| Crystal | Symmetry | Method | E_f [eV atom⁻¹] |
|---|---|---|---|
| monoclinic radium azide (Ra(N3)2) | C2/m, no. 12 | DFT-r2SCAN | -0.17 |
| monoclinic Na5Ni3F18 | C2, no. 5 | DFT-HSE06 | -2.07 |